{"formula": "Li₂ZnTiH₈", "sg": "P1̄, no. 2", "case": "-3% axial strain in the [001] direction", "xc": "DFT (PBEsol)", "reciprocal of the direction-averaged inverse hole effective mass [m₀]": 1.208, "strain energy E_s [meV atom⁻¹]": 0.806, "σ_uniaxial (tensile > 0) [GPa]": -0.833}